First-principles data

Formula	Symmetry	Case	Theory	Result
monoclinic GeSi₃	No. 10	-	DFT-PBE	a 6.781 Å; cell parameter along the b axis 3.921 Å; c-axis lattice parameter 6.786 Å; crystal density 3.062 g/cm³; mean nearest-neighbour (NN) spacing 2.381 Å; cell angle beta (conventional cell) 109.4 deg
dicopper antimonide	-	film, in (001) orientation,, about 12 Å thick	DFT-PBE	a 4.024 Å; mean nearest-neighbour (NN) spacing 2.615 Å; height difference Δz between the highest and lowest atoms 10.13 Å